DFT results

MACE-MPA-0 (machine-learned potential) predicts that Ba2CuAuAs2 [C2/m] has a volume per atom of 27.0 Å3/atom. vdW-DF-cx gives SnSi7 [P-4m2] (remark: without LO-TO splitting) an ω_max(Γ) of 490 1/cm. RPA@r²SCAN predicts that Co2N [P42/mnm] has a ΔEf of 0.22 eV/atom. r2SCAN predicts that NbW2Se6 [Cm] (remark: doubtful: it includes the strain energy of another functional's geometry) has a ΔEf of -0.73 eV/atom. PBEsol gives La2PdPtGe2N2 [P-4m2] (under uniaxial strain of -1.6% in the [110] direction) a DOS within ~0.2 eV of EF of 0.374 states/eV per atom, an E_strained − E_unstrained of 2.207 meV per atom and a uniaxial stress (tension positive) of -2.709 GPa. r²SCAN+D4 gives C10H4As2S2 [P21/c] a theoretical electronic band gap of 1.53 eV. LDA gives Ag2InSn [P21/m] a theoretical electronic band gap of 0.00 eV. PBEsol+U predicts that LaOs2 [Fd-3m] (with the lattice vectors of UOs2) has a DOS within ~0.2 eV of EF of 1.184 states/eV per atom. PET-OMat-S (machine-learned potential) gives Hf4MnCu [P4/mmm] a single-crystal elastic constant C44 of 40.09 GPa, a Poisson's ratio (Hill) of 0.342, an isotropic aggregate VP of 3.755 km s⁻¹, a transverse wave speed cT in a polycrystalline solid of 1.842 km s⁻¹ and a θD^el of 233.8 K. HSE06 gives Rb3Nb2S11 [C2/c] (with the lattice vectors of K3Nb2S11) (remark: doubtful: the differences between the cells may be largely numerical noise or rounding) a conduction-band effective mass of 3.76 m_0. r²SCAN+D3(BJ) gives C18H4Cl4As4S4 [P-1] a d_max from C to its first coordination shell of 1.397 Å. rev-vdW-DF2 gives BiTe2Br4 [P-1] a ΔEf of -0.65 eV/atom. HSE06 predicts that CrPd2Ag [P4/mmm] (pressurized to 16 GPa) has a volume per atom of 14.2 Å3/atom. PBEsol gives CoPt2Ni [P4/mmm] a DOS within ~0.2 eV of EF of 1.194 states/eV per atom, a mean Fermi velocity ⟨vF⟩ of 3.336 10⁵ m/s, a near-EF spin polarization of -45.58 %, a largest local magnetic moment (spin contribution) of 1.871 μ_B and an orbital moment m_orb of the most strongly magnetic element of 0.070 μ_B. DD-r²SCANH predicts that YGaI2Cl2 [P-1] has a theoretical electronic band gap of 3.39 eV. PBEsol+DMFT predicts that Ta3Ir4Ti [P4/mmm] has a largest local d moment surviving at long times in the paramagnet of 0.091 μ_B, a largest unscreened (instantaneous) d-shell local moment of 1.554 μ_B and a quasiparticle mass enhancement factor m*/mb of 1.029. BEEF-vdW gives In4BAs3Sb2 [R3m] (under biaxial strain of +1.5% in the (11-20) plane) an E_strained − E_unstrained of 3.546 meV per atom and a ⟨σ∥⟩ (tension positive) of 1.316 GPa. PET-MAD-S 1.6 (machine-learned potential) gives Li2RaPbSe4 [I-42m] a volume per atom of 29.6 Å3/atom. r2SCAN predicts that Hg3STe2 [Imm2] (remark: without LO-TO splitting) has an ω_max(Γ) of 238 1/cm. HSE06 predicts that DyAuPd4 [F-43m] has a volume per atom of 17.7 Å3/atom. PET-OMAD-S (machine-learned potential) gives Cd3STe2 [Imm2] a VRH shear modulus G of 14.68 GPa, an isotropic Young's modulus in the Voigt–Reuss–Hill (VRH) scheme of 39.74 GPa, a Poisson's ratio (Hill) of 0.354, an isotropic aggregate VP of 3.395 km s⁻¹, a transverse wave speed cT in a polycrystalline solid of 1.616 km s⁻¹ and a θD^el of 172.7 K. HSE06 gives La2AgHg [Fm-3m] (remark: doubtful) a DOS within ~0.2 eV of EF of 0.705 states/eV per atom. rVV10 gives C24H20ClNO2Te2 [P-1] (remark: doubtful) a conduction-band effective mass of 7.93 m_0. LDA gives SbSeCl [P63mc] a theoretical electronic band gap of 0.66 eV. B1WC predicts that PbZnTe2 [P3m1] has a theoretical minimum direct energy gap of 1.751 eV. LDA gives LiTlO [P63mc] a reciprocal of the direction-averaged inverse hole effective mass of 0.979 m_0. PBEsol gives SrMg2Rh4Si4 [I-42m] (pressurized to 5 GPa) a DOS within ~0.4 eV of EF of 0.344 states/eV per atom. PET-OMAD-S (machine-learned potential) predicts that B7PAs2Sb4 [R3m] has a volume per atom of 15.7 Å3/atom. PBEsol predicts that SrMg2Au2In2 [R-3m] has a DOS within ~0.2 eV of EF of 0.411 states/eV per atom. r2SCAN gives Ag2InSbSe4 [F222] a volume per atom of 23.1 Å3/atom. WC gives Hf4ZrMn5 [P4/mmm] (FM ordering) a net spin moment of 0.31 μ_B/atom. WC predicts that Ti2GeAs3 [P-4m2] has a DOS within ~0.2 eV of EF of 0.368 states/eV per atom.